First-principles data

Formula	Symmetry	System	Method	Remark	ΔE_sub [eV]
AlAg₂	P4/nmm	substitutional In on the Ag site (In_Ag) (next to 12 Ag), 1 out of 16	r²SCAN+SOC	doubtful: it includes the strain energy of another functional's geometry	-0.22
Sn₃Ir₂Ti₃	P6̄2m	substitutional Zr on the Ti site (Zr_Ti), 1 out of 9	GGA-PBEsol	-	-0.11
Ga₈Te₃Se₄S	P1	substitutional Br on the Te site (Br_Te) (site 1 of 3), 1 out of 6	LDA	doubtful: it includes the strain energy of another functional's geometry	-0.01
Ga₂TaTi₃C₂	P3m1	substitutional N on the C site (N_C) (next to 6 Ti), 1 out of 8	MACE-MPA-0 (machine-learned potential)	-	-1.76
LaScNi4	F-43m	Ta substituting for Sc, 1 in 4	HSE	-	2.55
AuGeAs₂	I4̄2d	substitutional Ag on the Au site (Ag_Au), 1 out of 8	MS-B86bl	doubtful: it includes the strain energy of another functional's geometry	0.37
Y₄O	Pm3̄m	substitutional F on the O site (F_O), 1 out of 8	GGA-PBEsol	-	0.70
Pt₃TeSSe₄	P3m1	substitutional Bi on the Se site (Bi_Se) (site 4 of 4), 1 out of 16	OFR2	doubtful: it includes the strain energy of another functional's geometry	0.22
Zr₅Te₆	P3̄m1	substitutional Na on the Zr site (Na_Zr) (site 1 of 4), 1 out of 15	r²SCAN+SOC	-	0.99
Ga₄In₃P₃As₄	R3m	substitutional Ge on the In site (Ge_In) (next to 4 As), 1 out of 9	HSE	doubtful: it includes the strain energy of another functional's geometry	1.25
Rh₂MoMg	P4/mmm	substitutional In on the Mg site (In_Mg), 1 out of 8	r²SCAN	-	-0.27
Ga₂CaAs₂O₇	R32	substitutional N on the O site (N_O) (2-fold site), 1 out of 21	GGA-PBEsol	-	4.68
ZnAuRbS₂	C2/m	substitutional Br on the S site (Br_S), 1 out of 12	r²SCAN	-	1.29
CaMgPd2Si2	P-3m1	Pt substituting for Pd, 1 in 18	MACE-MPA-0 (machine-learned potential)	-	-0.58
In₂AuSc₃	P4/mmm	substitutional Ga on the In site (Ga_In), 1 out of 8	r²SCAN	-	-0.14
V₂CaO₅	P2₁/m	substitutional Hf on the Ca site (Hf_Ca), 1 out of 4	vdW-DF-cx	doubtful: it includes the strain energy of another functional's geometry	1.06
Ga₂Ca₂Sr	P4/mbm	substitutional La on the Sr site (La_Sr), 1 out of 6	WC	doubtful: it includes the strain energy of another functional's geometry	0.19
BaLaSi2	P21/m	Sr substituting for Ba, 1 in 8	PET-MAD-S 1.6 (machine-learned potential)	-	0.06
Pd₆CoFe	P4/mmm	substitutional Ni on the Co site (Ni_Co), 1 out of 4	GGA-PBEsol	doubtful	-0.21
A15 SnMo₃	Pm3̄n	substitutional Ga on the Mo site (Ga_Mo), 1 out of 24	r²SCAN	-	1.12
Zr₅Te₄	I4/m	substitutional B on the Te site (B_Te), 1 out of 12	HSE	-	2.92
rhombohedral BaBiO3	R-3	Pb substituting for Bi (site 1 of 2), 1 in 6	rev-vdW-DF2	doubtful: it includes the strain energy of another functional's geometry	0.59
V₅Ta₅Ge₆	Amm2	substitutional Sn on the Ge site (Sn_Ge) (site 2 of 4), 1 out of 12	LDA	doubtful: it includes the strain energy of another functional's geometry	1.60
orthorhombic ruthenium diboride	-	substitutional Ga on the Ru site (Ga_Ru), 1 out of 8	LDA	doubtful: it includes the strain energy of another functional's geometry	3.43
MgVO3	Cmcm	Co substituting for Mg, 1 in 6	r²SCAN+rVV10	-	4.05
Co₃V	Pm3̄m	substitutional As on the vanadium site (As_V), 1 out of 8	GGA-PBEsol	-	0.59
In₄IrBa	Pmma	substitutional Hg on the In site (Hg_In) (next to 2 Ir), 1 out of 16	SevenNet-l3i5 (machine-learned potential)	-	0.35
La2AgCu	Pmn21	Pt substituting for Ag, 1 in 8	r²SCAN+D3(BJ)-ATM+SOC	doubtful: it includes the strain energy of another functional's geometry	-2.16
InGa6P7	R3m	Pb substituting for Ga (site 1 of 6), 1 in 18	r²SCAN	-	2.31
orthorhombic perovskite lead(II) zirconate	Pbam	substitutional Sn on the Pb site (Sn_Pb) (8-fold site), 1 out of 8	LDA	doubtful: it includes the strain energy of another functional's geometry	0.16
Cu₅Si₂S₇	P1	substitutional Ni on the Cu site (Ni_Cu) (site 3 of 3), 1 out of 10	vdW-DF2	doubtful: it includes the strain energy of another functional's geometry	0.08
zircon-type scandium orthovanadate	I4₁/amd	substitutional Y on the vanadium site (Y_V), 1 out of 6	LDA	doubtful: it includes the strain energy of another functional's geometry	2.94